First-principles data

| compound | symmetry | case | method | remark | formation energy [eV/atom] |
|---|---|---|---|---|---|
| Ti2IrNiSi4 | Pm | - | r²SCAN+rVV10 | doubtful: it includes the strain energy of another functional's geometry | -0.5 |
| Sc4Te3Se3 | - | sheet | MACE-MPA-0 (machine-learned potential) | - | -1.4 |
| CrSnO4 | Cmmm | - | BLYP | doubtful: it includes the strain energy of another functional's geometry | -1.7 |
| C<sub>2</sub>SiV | P6<sub>3</sub>mc | - | PBEsol | - | 0.1 |